First-principles data

According to HSE, the V<sub>S</sub><sup>0</sup> defect in tetragonal BaPt<sub>2</sub>S<sub>3</sub> [P4<sub>1</sub>2<sub>1</sub>2] has a vacancy-induced Δμ<sub>tot</sub> of 0.00 μB.
According to r²SCAN, the V<sub>O</sub><sup>0</sup> defect in cubic Mn<sub>2</sub>Sc<sub>2</sub>O<sub>7</sub> [Fd-3m] has a vacancy-induced Δμ<sub>tot</sub> of 2 μB.
At the r²SCAN level, the V<sub>Mg</sub><sup>0</sup> defect in rhombohedral Li<sub>3</sub>Mg<sub>5</sub>GeSb<sub>3</sub> [R3m] shows a vacancy-induced Δμ<sub>tot</sub> of 0.00 μB.
At the r²SCAN level, the V<sub>N</sub><sup>0</sup> defect in orthorhombic SmNb<sub>2</sub>N<sub>4</sub> [Pnma] (remark: 4f moments left out) shows a vacancy-induced Δμ<sub>tot</sub> of 0.00 μB.
According to r²SCAN, the V<sub>O</sub><sup>0</sup> defect in monoclinic Li<sub>4</sub>Cu<sub>3</sub>Mn<sub>3</sub>Sb<sub>2</sub>O<sub>16</sub> [Cm] has a vacancy-induced Δμ<sub>tot</sub> of 5.98 μB.
At the r²SCAN level, the V<sub>Pt</sub><sup>0</sup> defect in rhombohedral Ca<sub>2</sub>Pt<sub>3</sub>Si [R-3m] shows a vacancy-induced Δμ<sub>tot</sub> of 0.00 μB.
At the r²SCAN+rVV10 level, a neutral Ag vacancy in Ag2ZnSnTeSe3 [Cm] shows a vacancy-induced Δμ<sub>tot</sub> of 0.00 μB.
According to r²SCAN, the V<sub>Ga</sub><sup>0</sup> defect in orthorhombic Sm<sub>2</sub>GaTe [Cmcm] (remark: 4f moments left out) has a vacancy-induced Δμ<sub>tot</sub> of -1.27 μB.
According to r²SCAN, the V<sub>Ag</sub><sup>0</sup> defect in monoclinic Ag<sub>2</sub>HgGeSeS<sub>3</sub> [Cm] has a vacancy-induced Δμ<sub>tot</sub> of 0.00 μB.
According to r²SCAN, the V<sub>N</sub><sup>0</sup> defect in cubic Hf<sub>3</sub>ZrN<sub>3</sub> [I-43m] has a vacancy-induced Δμ<sub>tot</sub> of -2.79 μB.
According to r²SCAN+U, the Vac<sub>V</sub><sup>0</sup> defect in tetragonal ZnV<sub>2</sub>O<sub>4</sub> [I4<sub>1</sub>/a] has a vacancy-induced Δμ<sub>tot</sub> of 1 μB.
According to r²SCAN, a neutral gallium vacancy (V_Ga) in tetragonal NaGaTe2 [I4/mcm] has a vacancy-induced Δμ<sub>tot</sub> of 1 μB.
At the r²SCAN level, the V<sub>Mn</sub><sup>0</sup> defect in tetragonal Ti<sub>4</sub>MnRu<sub>3</sub> [P4/mmm] shows a vacancy-induced Δμ<sub>tot</sub> of -2.6 μB.
At the r²SCAN level, a neutral N vacancy in AuTi5N4 [P63/mmc] shows a vacancy-induced Δμ<sub>tot</sub> of 0.00 μB.
According to r²SCAN+rVV10, the V<sub>Cd</sub><sup>0</sup> defect in tetragonal ordered Cd<sub>0.75</sub>Zn<sub>0.25</sub>Te [I-42m] has a vacancy-induced Δμ<sub>tot</sub> of 0.00 μB.
According to r²SCAN+rVV10, the V<sub>La</sub><sup>0</sup> defect in monoclinic La<sub>4</sub>N<sub>2</sub>Se<sub>3</sub> [C2/c] has a vacancy-induced Δμ<sub>tot</sub> of 1 μB.
At the r²SCAN level, a neutral O vacancy in CaTi2SnO6 [Amm2] shows a vacancy-induced Δμ<sub>tot</sub> of 0.00 μB.
At the r²SCAN level, a neutral Se vacancy in CuSc5Se4 [I4/m] shows a vacancy-induced Δμ<sub>tot</sub> of 0.00 μB.
At the r²SCAN+U level, the V<sub>O</sub><sup>0</sup> defect in monoclinic NiSiO<sub>3</sub> (nickel metasilicate) [C2/c] shows a vacancy-induced Δμ<sub>tot</sub> of 0.00 μB.
According to r²SCAN+rVV10, the V<sub>Ag</sub><sup>0</sup> defect in orthorhombic Tl<sub>2</sub>Ag<sub>2</sub>GeTe<sub>4</sub> [Ibam] has a vacancy-induced Δμ<sub>tot</sub> of 0.00 μB.
According to r²SCAN, the V<sub>N</sub><sup>0</sup> defect in orthorhombic Sc<sub>4</sub>HfN<sub>5</sub> [Immm] has a vacancy-induced Δμ<sub>tot</sub> of 0.00 μB.
At the r²SCAN level, a neutral O vacancy in Cs2HfO3 [Cmcm] shows a vacancy-induced Δμ<sub>tot</sub> of 0.00 μB.
At the r²SCAN+U level, a neutral O vacancy in Cr2UO6 [P-31m] shows a vacancy-induced Δμ<sub>tot</sub> of 2 μB.
According to r²SCAN+rVV10, the V<sub>O</sub><sup>0</sup> defect in monoclinic Ag<sub>2</sub>ZnSiO<sub>4</sub> [Pc] has a vacancy-induced Δμ<sub>tot</sub> of 0.00 μB.